DFT results

We ran r2SCAN meta-GGA on the (1 0 1) surface plane of monoclinic HfZrPd2Au4 [P2/c, no. 13] and found that its specific surface energy is 1.5 J m⁻².

We ran r2SCAN+rVV10 on orthorhombic ScOF [Pmmn, no. 59] and found that its net magnetic moment μ is 0.0 μB/atom.